Computed values

## Pt₂Co₅Cu (space group No. 65)
MACE-MPA-0 (machine-learned potential) results
volume: 12.4 Å³/atom

## TiRhCu (space group No. 107)
r2SCAN results
volume: 13.8 Å³/atom

## Ti₂CoCu (space group No. 99)
SevenNet-l3i5 (machine-learned potential) results
remark: doubtful: it relaxed to a cell whose proportions differ from the given one's by over 8%
volume: 13.9 Å³/atom

## Au₇In₂Ga₂ (space group No. 12)
PBEsol results
volume: 19.4 Å³/atom

## CsRbBr₂F₂ (space group No. 107)
r2SCAN results
volume: 29.0 Å³/atom

## Y₄Au₄SiGe₃ (space group No. 8)
PET-OMAD-S (machine-learned potential) results
volume: 20.1 Å³/atom

## K4Au4Se7S (space group Imm2)
MACE-MPA-0 (machine-learned potential) results
volume: 29.7 Å³/atom

## In₆HgTe₄ (space group No. 2)
MACE-MPA-0 (machine-learned potential) results
volume: 32.8 Å³/atom

## Pb₂Sn₂SeS₃ (space group No. 8)
PBEsol results
volume: 25.3 Å³/atom

## Bi3SbTe2 (space group C2/c)
r2SCAN results
remark: doubtful: it relaxed to a cell whose proportions differ from the given one's by over 8%
volume: 33.3 Å³/atom

## Nb₂Cu (space group No. 140)
r²SCAN+SOC results
volume: 16.0 Å³/atom

## Y₄In₃GaAl₈ (space group No. 139)
HSE06 results
volume: 20.4 Å³/atom